cesium bromide (space group P6$_3$/mmc), wurtzite starting geometry; hybrid DFT (HSE06); theoretical band gap 5.06 eV [experiment: CsBr (CsCl type, Pm-3m): band gap = 7.3 eV (mostly low-temperature values)]
epsilon-Cu3Sn (space group Pmmn), +4.5% shear strain between [010] and [100]; hybrid DFT (HSE06); lowest optical phonon at the zone centre (negative if imaginary) 87.87 cm⁻¹